Computed values

When the reaction Ru(tmm)(CO)3 → Ru(tmm)(CO)2* + CO (Ru(tmm)(CO)3 = tricarbonyl(trimethylenemethane)ruthenium) at a full inhibitor layer of (dimethylamino)trimethylsilane (bound by SiMe3(NMe2) + H* → SiC3H9* + C2H7N; 3.4 per nm²) on (OH + H)/Si(100)-(2×1) (1 OH and 1 H per dimer, all OH on the same side of the row) (lateral cell area 1.18 nm², under 10 Pa of gas) is calculated with transition-state theory on r2SCAN+rVV10 (remark: not checked against measurements; a surface atom is drawn up, over an unknown barrier; from a constrained structure, not a true saddle; its electronic state is in doubt; other bonds change too; with estimated vibrations), the E_a(from adsorbed state, 250 °C) in the Arrhenius rate law is 5.79 eV, the log10 of the prefactor of the reaction from the adsorbed state in s⁻¹ at 250 °C is 13.3, the log10[k(250 °C)/s⁻¹] for the adsorbed precursor state reacting is -42.5 and the log10 of the reactive sticking probability at 250 °C is -57.3.